DFT results

With optPBE-vdW, we obtain for the (110) surface plane of tetragonal intermetallic LaTa2Fe3 [P4/mmm, No. 123] (4.3 Å thick layer) (remark: doubtful: it includes the strain energy of another functional's geometry) a γ_surf of 1.6 J/m².

With r2SCAN+SOC, we obtain for the (110) surface plane of tetragonal intermetallic MgHfZrPd [P4mm, No. 99] (9.2 Å thick layer) (remark: doubtful: it includes the strain energy of another functional's geometry) a γ_surf of 1.6 J/m².

Calculations on the (11-20) surface plane of trigonal cesium silver tin chloride (CsAgSnCl6) [P312, No. 149] (13.6 Å thick layer) with HSEsol (remark: doubtful: it includes the strain energy of another functional's geometry) yield a γ_surf of 0.2 J/m².

Calculations on the (001) surface of CmAs [Fm-3m] (5.8 Å film) with HISS (remark: doubtful: it includes the strain energy of another functional's geometry) yield a γ_surf of 0.7 J/m².

With HSE06 hybrid DFT, we obtain for the (100) surface plane of tetragonal intermetallic NiAg2Zn5 [I4/mmm, No. 139] (4.0 Å thick layer) (remark: doubtful: it includes the strain energy of another functional's geometry) a γ_surf of 1.0 J/m².

Calculations on the (010) surface plane of monoclinic CsHgFCl2 [P21/m, No. 11] (9.0 Å thick layer) with sX-LDA (remark: doubtful: it includes the strain energy of another functional's geometry) yield a γ_surf of 0.2 J/m².

Calculations on the (001) surface plane of tetragonal intermetallic MoFe4 [I4/mmm, No. 139] (14.5 Å thick layer) with r2SCAN meta-GGA yield a γ_surf of 2.5 J/m².

Calculations on the (110) surface of ZnSiSb2 [I-42d] (6.4 Å film) with PET-OMAD-S (machine-learned potential) yield a γ_surf of 0.6 J/m².

With HSE06 hybrid DFT, we obtain for the (100) surface plane of tetragonal intermetallic CaCu9Cd2 [P4/mbm, No. 127] (4.1 Å thick layer) (remark: doubtful: it includes the strain energy of another functional's geometry) a γ_surf of 1.2 J/m².

Calculations on the (010) surface plane of orthorhombic GaAlAsSb [Pmc21, No. 26] (14.4 Å thick layer) with r2SCAN meta-GGA yield a γ_surf of 0.5 J/m².

Calculations on the (110) surface plane of monoclinic intermetallic WIr3Co2 [C2/m, No. 12] (7.6 Å thick layer) with DFT (PBEsol) yield a γ_surf of 3.3 J/m².

Calculations on the (100) surface plane of orthorhombic Sc2S2Se [Immm, No. 71] (14.9 Å thick layer) with HSE06 hybrid DFT yield a γ_surf of 1.0 J/m².

With r2SCAN meta-GGA, we obtain for the (10-10) surface plane of trigonal intermetallic Ir5Pd [P-3m1, No. 164] (7.0 Å thick layer) a γ_surf of 2.8 J/m².

With HSE12s, we obtain for the (100) surface plane of orthorhombic intermetallic LaAuAl [Imm2, No. 44] (9.2 Å thick layer) (remark: doubtful: it includes the strain energy of another functional's geometry) a γ_surf of 1.2 J/m².

With PET-OMat-S (machine-learned potential), we obtain for the (110) surface plane of cubic intermetallic ZrAgZn2 [Fm-3m, No. 225] (11.3 Å thick layer) a γ_surf of 1.2 J/m².

With PET-MAD-S 1.6 (machine-learned potential), we obtain for the (110) surface of Sc2PdAg [P4/mmm] (9.4 Å film) a γ_surf of 1.3 J/m².

Calculations on the (010) surface plane of orthorhombic intermetallic TiNi5 [Cmmm, No. 65] (15.8 Å thick layer) with r2SCAN meta-GGA yield a γ_surf of 2.3 J/m².

Calculations on the (010) surface plane of orthorhombic intermetallic MnFe4Ni [Amm2, No. 38] (8.5 Å thick layer) with MEAM (force field) yield a γ_surf of 2.2 J/m².

With SevenNet-l3i5 (machine-learned potential), we obtain for the (100) surface plane of tetragonal intermetallic LaAuZn2In [I-4m2, No. 119] (8.7 Å thick layer) a γ_surf of 0.6 J/m².

With r2SCAN+D3(BJ)-ATM, we obtain for the (100) surface of La5Ir2Zn5 [C2/m] (17.2 Å film) a γ_surf of 1.1 J/m².

Calculations on the (110) surface plane of cubic intermetallic Nb3Rh [Fm-3m, No. 225] (9.0 Å thick layer) with DFT (PBEsol) yield a γ_surf of 2.5 J/m².

With PBEsol+D3, we obtain for the (010) surface plane of monoclinic Ca5S4Se [C2/m, No. 12] (6.0 Å thick layer) (remark: doubtful: it includes the strain energy of another functional's geometry) a γ_surf of 1.3 J/m².

Calculations on the (100) surface of Pt2Pd2Ni5 [C2/m] (5.2 Å film) with EAM (force field) yield a γ_surf of 1.9 J/m².

With DFT (PBEsol), we obtain for the (110) surface plane of half-Heusler ScNiBi (6.5 Å thick layer) a γ_surf of 1.4 J/m².

With r2SCAN meta-GGA, we obtain for the (100) surface plane of tetragonal yttrium nickel borocarbide [I4/mmm, No. 139] (7.0 Å thick layer) a γ_surf of 2.4 J/m².

With r2SCAN meta-GGA, we obtain for the (11-20) surface plane of hexagonal Ti4SnN2O [P-6m2, No. 187] (6.1 Å thick layer) a γ_surf of 1.9 J/m².

Calculations on the (0001) surface of V3Zn3Al [P63/m] (10.9 Å film) with DFT (PBEsol) yield a γ_surf of 1.8 J/m².

With r2SCAN meta-GGA, we obtain for the (100) surface plane of anti-K2NiF4-type K4OBr2 (10.2 Å thick layer) a γ_surf of 0.2 J/m².

Calculations on the (101) surface plane of tetragonal platinum silicide [I4/mcm, No. 140] (8.0 Å thick layer) with AM05 (remark: doubtful: it includes the strain energy of another functional's geometry) yield a γ_surf of 1.6 J/m².

With HSE06 hybrid DFT, we obtain for the (100) surface plane of orthorhombic potassium sodium phosphide (KNa2P) [Pmmn, No. 59] (19.6 Å thick layer) a γ_surf of 0.5 J/m².

With PET-OMat-S (machine-learned potential), we obtain for the (001) surface plane of orthorhombic lanthanum nickel germanide (LaNiGe2) [Pnma, No. 62] (15.7 Å thick layer) a γ_surf of 1.0 J/m².

Calculations on the (10-10) surface plane of hexagonal intermetallic LaPdCd [P-62m, No. 189] (6.6 Å thick layer) with r2SCAN+D3(BJ)-ATM+SOC yield a γ_surf of 1.3 J/m².